wurtzite AlN (P63mc), Ru on Al's site, charge -2, spin 3/2, about C3v symmetry, nucleus: N with 3 Al at 1.81 to 1.82 Å and 1 Ru at 2.21 Å, 2.21 Å from the atom with the most spin, mean of 3 alike | DD-PBE0 on HSE06 geometries | ¹⁴N Fermi contact hyperfine constant: 3.50 MHz | ¹⁴N dipolar HFCC A_dip (A∥ = A_iso + 2A_dip): 0.51 MHz | e²Qq/h (¹⁴N): 0.67 MHz | integrated spin magnetization in the atom's Voronoi volume: 0.089 electrons
layered hexagonal (held flat) ZnO with Zr on 4.17% of the cation sites and compensating vacancies on 4.17% of the cation sites, stress-free, one quasi-random Zn44Zr2O48 cell | DFT-PBEsol (remark: not checked against measurements) | a lattice parameter: 3.423 angstrom | lattice parameter c: 4.490 angstrom
amorphous mixed oxide of indium, gallium and zinc in the atomic proportions 1:3:6, hydroxyl's O at interstitial H (charge +1) | r2SCAN ΔSCF (remark: a learned potential made the glass; without the cell's charged background, about 0.2 eV higher per unit of positive charge; some sites aren't minima in HSE06; some sites include a lasting rearrangement of the glass) | chemical shift of the O 1s binding energy with respect to its average in the defect-free film, averaged over the 6 O atoms bound to 1 In and 2 Zn: 1.17 eV | mean O 1s core-level binding-energy shift over the 8 sites bonded to 3 Zn (relative to the O mean in the defect-free film): 1.57 eV
H interstitial in amorphous In-Sn-Zn-O (In:Sn:Zn = 4:1:1), simulation cell of 150 atoms, sample ID 2 | HISS (remark: a learned potential made the glass; not checked against measurements) | E_CBM − ε(+1/-1) for the lowest-energy site at each q (hydride only at q = -1): -0.93 eV | energy of the conduction band minimum relative to the (+1/-1) transition level, between each charge state's most favourable site: -0.71 eV
bare Au(111) surface, ordered monolayer of the phosphonic acid C18H39O3P (R-PO(OH)2 → RPO3* + H2, R = octadecyl) | optB88-vdW on rev-vdW-DF2 geometries (remark: this kind of calculation missed its lab check; without the herringbone reconstruction) | optimal packing density among 3.43, 3.92 and 4.58 (lowest energy per molecule): 4.58 molecules/nm²
gas-phase protolysis Rh(cod)Cp + HBr → Rh(cod)Br + CpH, cod: 1,5-cyclooctadiene | ωB97M-V//ωB97X-D3(BJ) (remark: this method missed its lab check on transition metals' reaction enthalpies) | ΔH_rxn at 298 K: 63.0 kJ mol⁻¹ | ΔG_rxn (100 °C, 1 bar): 48.1 kJ mol⁻¹ | ΔG_rxn (200 °C, 1 bar): 44.2 kJ mol⁻¹ | ΔG_rxn (300 °C, 1 bar): 40.5 kJ mol⁻¹ | ΔG_rxn (400 °C, 1 bar): 37.0 kJ mol⁻¹
hexagonal La2O3 (P-3m1), substitutional germanium on the lanthanum site neighboring substitutional germanium on the lanthanum site (GeLa–GeLa), charge +1, spin 1/2, about C1 symmetry, nucleus: O with 1 Ge at 1.87 Å and 5 La at 2.76 to 3.03 Å, 1.87 Å from the atom with the most spin | DFT-HSE06 (remark: this charge is never the stable one) | atomic p spin population ρp (PAW sphere): 0.111 electrons
gaseous PO2(OH), name: hydroxodioxophosphorus | binary-encounter-Bethe (BEB) theory on Hartree-Fock orbitals with an ωB97M-V threshold (remark: not checked against measurements) | total electron-impact ionization cross section Q_ion(15 eV): 0.165 Å² | total electron-impact ionization cross section Q_ion(20 eV): 1.10 Å²
rutile GeO2 (P42/mnm), N on O's site next to N on O's site, charge +1, spin 1/2, about C1 symmetry, nucleus: N with 1 N at 1.44 Å and 2 Ge at 1.92 to 1.93 Å, part of the defect and with the most spin | r2SCAN on HSE06 geometries (remark: this charge is never the stable one) | e²Qq/h (¹⁴N): -4.44 MHz | integrated spin magnetization in the atom's Voronoi volume: 0.689 electrons
atomic F on the Si-terminated ZrSi2(021) surface, axes c < a < b, 1.6 F atoms/nm², most stable site | RPBE on rescaled rev-vdW-DF2 geometries (remark: the same calculation in rev-vdW-DF2 missed its lab check on pure metals) | chemisorption energy of F relative to HF(g) − ½ H2(g), negative if exothermic: -1.15 eV
SiO2/Si(001) stack under +1.5% biaxial strain (tensile), Si atom (bonded to 2 O at 1.62 to 1.66 Å and 2 Si at 2.37 to 2.42 Å; 3.8 Å from the defect's centre; 2.1 Å into the Si from the interface) at a Si vacancy (charge -1; spin moment 1 μB; 2.1 Å into the Si from the interface) in a stack | PBEsol ΔSCF on HSE06 geometries (remark: atoms' shifts narrowly missed their lab check; one small model of the interface; the mean of any spin-split line; atoms move off their sites; the frozen core made Si's shifts 12% too large in test molecules) | defect-induced shift in the Si 2p binding energy of the same atom: 0.47 eV
ordered Hf0.5Zr0.5O2 (Cmmm), substitutional copper on the zirconium site (CuZr), Δμi = 0 for all elements, relative to the elemental phases | rev-vdW-DF2 with HSE06 band edges (remark: not checked against measurements) | formation energy with the Fermi level at midgap: 9.09 eV | q minimizing the formation energy E_f(q) at EF = Eg/2 above the VBM: -2 e
thermal Rh ALD on a Rh(100) surface with MeCpRh(CHD) as precursor and CH3OH as co-reactant, doses: 10 Pa for 2 s then 100 Pa for 10 s, with 5 s purges, chd: 1,3-cyclohexadiene | a mean-field microkinetic model on rev-vdW-DF2 (worse than guessing on published processes) (remark: this model missed its lab check; the model has no sink for the precursor's carbon, so any that stays limits growth; no growth of Rh, with solid C favoured; that may be false, as this functional puts deposition too far uphill) | net Rh GPC at 100 °C: 0.00 atoms/nm² | net Rh GPC at 200 °C: 0.00 atoms/nm² | net Rh GPC at 300 °C: 0.00 atoms/nm² | net Rh GPC at 400 °C: 0.00 atoms/nm²
gaseous MgCl(NEtMe), name: chloro(ethylmethylamido)magnesium | binary-encounter-Bethe (BEB) theory on Hartree-Fock orbitals with an ωB97M-V threshold (remark: not checked against measurements) | Maxwell-averaged electron ionisation rate coefficient ⟨σv⟩ at Te = 2 eV: 6.6e-16 m³/s | Maxwell-averaged electron ionisation rate coefficient ⟨σv⟩ at Te = 3 eV: 4.2e-15 m³/s | Maxwell-averaged electron ionisation rate coefficient ⟨σv⟩ at Te = 5 eV: 2.4e-14 m³/s | Maxwell-averaged electron ionisation rate coefficient ⟨σv⟩ at Te = 10 eV: 1.2e-13 m³/s
deprotonation of [MoO2(C2HO4)2(H2O)] to [MoO2(C2H2O4)(C2O4)(OH)]⁻ and H⁺ in aqueous solution, ligand, in any protonation state: oxalate | PBE0-D3(BJ)/SMD//B3LYP-D4 with no outer waters and a literature proton hydration energy (remark: the same calculation in ωB97M-V/SMD missed its lab check; the method's mean absolute error on like measurements is 4.1 log units) | −log₁₀ Ka (T = 25 °C): -6.1
one H_Ti substitutional defect at 0.2 Å depth under the TiN(100) surface, H off-centre in the vacancy, vacancy formation energy included | r2SCAN+rVV10 on rescaled rev-vdW-DF2 geometries (remark: the same calculation in rev-vdW-DF2 missed its lab check on pure metals) | defect formation energy of substitutional H at Ti site, referenced to gaseous ½ H2 and elemental solid Ti: 3.39 eV
gas-phase dissociative ionization e⁻ + SbH2(NMe2) → SbH2 + NMe2⁺ (rearranged) + 2 e⁻ | B2GP-PLYP-D3(BJ)//ωB97X-D3(BJ) (remark: not checked against measurements) | 0 K thermochemical threshold energy: 7.79 eV
perovskite CaTiO3 with 2 Na for Ca and 2 Ta for Ti in 8 formula units, one quasi-random cell, stress-free, space group P1 | r2SCAN+rVV10 (remark: not checked against measurements) | average Na bond length: 2.518 angstrom | d_min of Na bonds: 2.315 angstrom | CN_eff(Na): 7.3 | Δr_max(Na) from the ideal site: 0.12 angstrom | average Ca bond length: 2.462 angstrom | d_min of Ca bonds: 2.300 angstrom
Ge(110):H (1 H per top Ge), etch step (*Ge)(*GeH)2Ge• + XeF2(g) → (*Ge)(*GeH)2GeF + XeF(g) (the dangling bond taking F from XeF2), A_cell = 1.36 nm² | RPBE//r2SCAN+rVV10 (remark: not checked against measurements; other bonds change too) | ΣE(isolated products) − ΣE(isolated reactants): -2.04 eV | reaction energy from separated reactants to adsorbed products: -4.12 eV | desorption energy of the gas-phase product: 2.08 eV
Te-doped BAs (F-43m, 5.7×10²⁰ cm⁻³, 1.56% of As sites substituted), neutral dopants on a regular lattice, r2SCAN cell of the dopant-free crystal, SOC off | HSE06 on r2SCAN geometries (remark: not checked against measurements) | energy of the lowest split conduction-band-edge level in the doped crystal relative to the undoped edge: -0.080 eV | spectral weight carried by the lowest level arising from the conduction-band-edge splitting: 89 % | dopant-induced shift of the second-lowest CBM sublevel: -0.004 eV | spectral weight of the second-lowest sublevel of the split CBM: 10 %
monoclinic HfO2 with a fluorinated (001) face carrying bridging fluorine at an areal density of 7.6 nm⁻², F atom (bonded to C, and to Hf of the surface) of intact adsorbed hexafluoroacetylacetone (enol), θ = 0.95 nm⁻² | PBEsol ΔSCF on r2SCAN+rVV10 geometries (remark: not checked against measurements; one of several forms of this termination; the surface is metastable, as it has a lower form; at best metastable, as a reacted form is lower) | F 1s chemical shift relative to F bonded to C in gas-phase Hhfac, mean over 3 alike atoms: -0.56 eV
gaseous ZrO(OH), name: hydroxooxozirconium | binary-encounter-Bethe (BEB) theory on G0W0 levels//ωB97X-D3(BJ) (remark: not checked against measurements) | total electron-impact ionization cross section Q_ion(50 eV): 8.67 Å² | total electron-impact ionization cross section Q_ion(70 eV): 9.14 Å² | total electron-impact ionization cross section Q_ion(100 eV): 8.98 Å² | total electron-impact ionization cross section Q_ion(200 eV): 7.32 Å² | total electron-impact ionization cross section Q_ion(500 eV): 4.42 Å² | total electron-impact ionization cross section Q_ion(1000 eV): 2.71 Å²
clean Ru(0001) surface, band of the symmetric Ru-N stretch of NH bonded to three Ru (one mode per cell) at the reacting site after the step NH2* → NH* + H* (earlier: NH2 is adsorbed alone), 1.0 nm² per periodic cell | r2SCAN+rVV10 (remark: the product may have lower forms) | mean internuclear distance r of the bonds taking part in the stretch: 2.007 angstrom | k∥ (Cartesian, interatomic, along the bond): 10.1 eV/Å²
In-Ga-O in the amorphous phase (In:Ga at. ratio 2:1), O atom (bonded to 1 In and 2 Ga; 3.32 Å from the defect) at interstitial H (charge -1; as a hydroxyl; nearest metals Ga at 2.6 Å, In at 2.7 Å, In at 2.7 Å, In at 2.8 Å and Ga at 3.0 Å) | DFT-r2SCAN (remark: not checked against measurements; a learned potential made the glass; it may ionize in a larger cell; metals trap two of the electrons, and in HSE06 such forms are almost never as stable as charge +1; without the cell's charged background, about 0.2 eV higher per unit of positive charge; with the core hole its sign may differ) | O 1s binding energy shift in the initial-state approximation, relative to the O mean in the pristine film: -0.21 eV | initial-state O 1s core-level binding energy shift relative to the same atom in the defect-free structure: 0.37 eV